Computed values

| formula | case | method | remark | T_max of the ALD window (temperature scan from 50 to 400 °C) [°C] |
|---|---|---|---|---|
| thermal ALD of Rh on Rh(100) from Rh(EtCp)(chd), then O3, then H2 | doses: 10 Pa for 2 s then 100 Pa for 10 s then 100 Pa for 10 s, with 5 s purges, chd: 1,3-cyclohexadiene | a mean-field microkinetic model on r²SCAN+rVV10//rev-vdW-DF2 (worse than guessing on published processes) | this model missed its lab check; the model has no sink for the precursor's carbon, so any that stays limits growth; no sign that the precursor is stable; saturation is unsure, as dense layers rebuild the surface | 400 |
| Ru thermal ALD on Ru(10-11) with Ru(dmpd)2 as precursor and HCOOH as co-reactant | doses: 10 Pa for 2 s then 100 Pa for 10 s, with 5 s purges, dmpd: 2,4-dimethylpentadienyl | a mean-field microkinetic model on optB88-vdW//rev-vdW-DF2 (worse than guessing on published processes) | this model missed its lab check; the model has no sink for the precursor's carbon, so any that stays limits growth; no sign that the precursor is stable | 400 |
| platinum thermal ALD on the Pt(111) surface by alternating PtF6 and HCHO pulses | doses: 10 Pa for 2 s then 100 Pa for 10 s, with 5 s purges | a mean-field microkinetic model on r²SCAN+rVV10//rev-vdW-DF2 (worse than guessing on published processes) | this model missed its lab check; near this end, the outcome rests on a by-product's vapour pressure, which is very unsure | 225 |